Compound, Symmetry, Case, Method, Formation energy E_f [eV]
monoclinic In2GaAlN4, "Pm, No. 6", "H_i[0] defect, 32-atom cell, from the pure elements", MACE-MPA-0 (machine-learned potential), 0.66
β-tungsten disilicide, -, "Vac_Si[0] defect, 27-atom cell, Si-rich", DFT-PBE, 0.96